DFT results

Task: estimate the DFT-PBEsol result for Co2IrAl in Immm.
Answer: average volume per atom 12.1 Å³/atom